First-principles data

At the PBEsol, with HSE06's band energies level, ordered W₀.₅Mo₀.₅Se₂ (Pm, #6) (carriers: electrons) shows an electron mobility from full matrix elements, along the best axis of 980 cm²/(V s), a weighted electron mobility, the mobility times the density-of-states mass to the power 3/2 of 770 cm²/(V s), a momentum relaxation time of electrons of 220 fs, a size of the Seebeck coefficient with 10¹⁸ electrons per cm³, by that model of 430 μV/K, an acoustic phonons' share of the electrons' resistance, to the nearest 5% of 35 % and an electrons' density-of-states mass on HSE06's bands of 0.96 mₑ.